Computed values

r²SCAN run on CsCrSbO6 (space group P2_1/m, no. 11) finished: net magnetic moment μ = 0.0 μ_B/atom
r²SCAN run on KNaRh2O4 (space group P2/m, no. 10) finished: net magnetic moment μ = 0.0 μ_B/atom
r2SCAN+rVV10 run on NaYHgS3 (space group P21/m) finished: net magnetic moment μ = 0.0 μ_B/atom
r²SCAN run on Zr6RhTe2 (space group P-62m) finished: net magnetic moment μ = 0.0 μ_B/atom
HSE run on tantalum oxide dichloride (TaOCl2) (space group C2/m, no. 12) finished: net magnetic moment μ = 0.0 μ_B/atom
r²SCAN run on NbBO4 (space group I-4, no. 82) finished: net magnetic moment μ = 0.0 μ_B/atom
r²SCAN run on triclinic zinc molybdate finished: net magnetic moment μ = 0.0 μ_B/atom
r2SCAN+rVV10 run on CsAu3Te2 (space group P-3m1, no. 164) finished: net magnetic moment μ = 0.0 μ_B/atom
r²SCAN run on CaHf(BO3)2 (space group R-3, no. 148) finished: net magnetic moment μ = 0.0 μ_B/atom
GGA-PBE run on LaAuPb2 (space group P4/nmm, no. 129) finished: net magnetic moment μ = 0.0 μ_B/atom
r²SCAN run on CaGa2GeO6 (space group P2_1/c, no. 14) finished: net magnetic moment μ = 0.0 μ_B/atom
r²SCAN run on SrCaZr2O6 (space group Pmn2_1, no. 31) finished: net magnetic moment μ = 0.0 μ_B/atom
r2SCAN+U run on 2H-AgCoO2 (space group P63/mmc) finished: net magnetic moment μ = 0.0 μ_B/atom
GGA-PBEsol run on Tb2CdTl3 (space group Cmmm, no. 65) (remark: 4f moments left out) finished: net magnetic moment μ = 0.0 μ_B/atom
rev-vdW-DF2 run on Zr2SeBr5 (space group Amm2, no. 38) finished: net magnetic moment μ = 0.0 μ_B/atom
r²SCAN run on NiB (space group Cmcm) finished: net magnetic moment μ = 0.0 μ_B/atom